DFT results

Formula  Symmetry  Case  lab value  Method  Calculated bandgap [eV]
AgMg3  P6_3/mmc  using the AgPb3 cell parameters  unstrained AgMg3 (phase not stated): band gap = 0 eV (metallic, no gap)  DFT (LDA)  0.00
Cs2TlInBr6  Fm-3m  at 1.5 GPa  -  HSE06+D3(BJ)  1.92